DFT (LDA) predicts that Ge₄SSe₃ [Pmm2] has an electron effective mass of 0.24 electron masses.

DFT (PBEsol) predicts that Mg3Hf2O7 [Cmc21] (+4.5% biaxial strain in the (001) plane, other dimensions held) has an electron effective mass of 0.37 electron masses.

PBEsol+U predicts that Lu₂GaAlO₆ [R3] has an electron effective mass of 0.36 electron masses.

DFT (PBEsol) predicts that SrSe [Fm-3m] (+2.4% shear strain between [001] and [110]) (remark: doubtful) has an electron effective mass of 0.36 electron masses.